Simulation summary

[PBE] C14 Laves phase Fe₂Ti (P6₃/mmc, hexagonal) (remark: doubtful): magnetization M = 0.86 μ_B/atom
[r²SCAN] B₄Cd₃Mn₃O₁₂ (R3, rhombohedral): magnetization M = 0.23 μ_B/atom
[rev-vdW-DF2+U] manganese titanate-I: magnetization M = 0.00 μ_B/atom
[PBE] BFeMo (Fmmm, orthorhombic), under biaxial strain of +2% in the (001) plane: magnetization M = 0.00 μ_B/atom
[rSCAN] HfO₆V₂ (C222, orthorhombic), ferromagnetically ordered: magnetization M = 0.22 μ_B/atom
[AM05] CoNiPd₂ (P3m1, trigonal), fixed Fe₂CoNi cell: magnetization M = 0.74 μ_B/atom
[PBEsol] Fe₃Ni₃Si₂ (Pmmm, orthorhombic), under biaxial strain of +2% in the (100) plane: magnetization M = 0.80 μ_B/atom
[r²SCAN] K3NiSi2O7 (P63/mmc): magnetization M = 0.23 μ_B/atom
[PBE] Li₂NbO₆Os (R3, rhombohedral), under biaxial strain of -0.8% in the (0001) plane: magnetization M = 0.23 μ_B/atom
[r²SCAN] B₂BaMn₂O₇ (P1, triclinic): magnetization M = 0.67 μ_B/atom
[PBE] SeTeV, two-dimensional crystal: magnetization M = 0.33 μ_B/atom
[PBEsol] Ga₄Mn (Im3̄m, cubic), under biaxial strain of +1.2% in the (001) plane: magnetization M = 0.00 μ_B/atom
[LDA] NaGdGa6 (P4/mmm): magnetization M = 0.88 μ_B/atom
[PBE] Co₂Fe₃Pt₇ (P4̄m2, tetragonal): magnetization M = 1.25 μ_B/atom
[HSE06] Ba₂O₆RuTi (P4/mmm, tetragonal) (remark: doubtful): magnetization M = 0.20 μ_B/atom
[r²SCAN] CuFe₂O₆Sr₃ (P4/mmm, tetragonal): magnetization M = 0.58 μ_B/atom
[PBEsol] CuFeH₄ (Cmmm, orthorhombic): magnetization M = 0.30 μ_B/atom
[PBEsol] As₂Br₂TaV, two-dimensional crystal: magnetization M = 0.18 μ_B/atom
[PBE] C₂NiZr (Pnma, orthorhombic): magnetization M = 0.00 μ_B/atom
[PBEsol] CoMn₂NiP₂ (P2₁/m, monoclinic), +4.5% shear deformation between [001] and [010]: magnetization M = 0.84 μ_B/atom
[r²SCAN] rhombohedral iron(III) fluoride (R3̄c, rhombohedral), under biaxial strain of -1.5% in the (0001) plane: magnetization M = 0.00 μ_B/atom
[PBE] C₅Si₂TiV₂ (R3m, rhombohedral), fixed TiMo₂Si₂C₅ cell: magnetization M = 0.05 μ_B/atom
[PBE+D3(BJ)] S₃SeVZr (P3m1, trigonal): magnetization M = 0.17 μ_B/atom
[PBE+U] Rb2EuNb2O7 (I4/mmm): magnetization M = 0.00 μ_B/atom